First-principles data

The (110) surface of Fe5Ir in Cmmm (ending in half a plane of Fe over Fe, Fe and Ir) was studied in r²SCAN, where its work function Φ equals 3.95 eV.

Within r²SCAN, a (110)-oriented surface of ordered Sc$_{3.5}$Ga$_{1.5}$N in Cmmm, no. 65 (top layer Sc, then ScN, Sc and ScN) is found to have a work function Φ of 3.13 eV.

Within r²SCAN, a (10$\bar{1}$1)-oriented surface of Ir$_{3}$Se$_{8}$ in R$\bar{3}$, no. 148 (top layer 2 Se, then 2 Ir) is found to have a work function Φ of 4.67 eV.

Within r²SCAN, a (100)-oriented surface of TiCoSi in Pnma, no. 62 (top layer Ti, then Ti) is found to have a work function Φ of 3.48 eV.

A (100)-oriented surface of La$_{3}$AlC in Pm$\bar{3}$m, no. 221 (top layer La$_{2}$C, then LaAl) was studied in r²SCAN, where its work function Φ equals 2.78 eV.

A (101)-oriented surface of CuIn$_{2}$AsS$_{2}$ in I$\bar{4}$m2, no. 119 (top layer As, then In) was studied in r²SCAN, where its work function Φ equals 5.19 eV.

A (20$\bar{1}$)-oriented surface of La$_{2}$Y$_{3}$Pd$_{2}$ in C2/m, no. 12 (top layer half a layer of La, then La) was studied in r²SCAN, where its work function Φ equals 2.75 eV.

A (011)-oriented surface of Ca$_{3}$Pt$_{4}$Si$_{4}$ in Immm, no. 71 (top layer Ca, then Pt) was studied in r²SCAN, where its work function Φ equals 3.71 eV.

A (110)-oriented surface of ordered Ag$_{2}$Te$_{0.5}$S$_{2.5}$ in I4/m, no. 87 (top layer Ag, then S, S, Ag and TeS) was studied in r²SCAN, where its work function Φ equals 5.16 eV.

The (112) surface of SrGa4 in I4/mmm (ending in Ga over SrGa2) was studied in r²SCAN, where its work function Φ equals 3.76 eV.

Within r²SCAN, the (100) surface of HfRh4Zn2Ga in P4/mmm (ending in HfRh2Zn over Rh2ZnGa) is found to have a work function Φ of 4.48 eV.

Within r²SCAN, a (100)-oriented surface of Cu$_{5}$Cr$_{2}$O$_{10}$ in P$\bar{1}$, no. 2 (top layer Cu, then O) is found to have a work function Φ of 5.55 eV.